Computed values

Formula; System; Theory; Remark; Segregation energy from a substitutional site in bulk Al (negative if bound) [eV]
Cu impurity at the Sigma 11 (113) symmetric tilt boundary about [1-10] in fcc Al; most energetically favourable interstice, solute density of one atom per 0.93 nm²; DFT-r2SCAN; this method missed its lab check; 0.29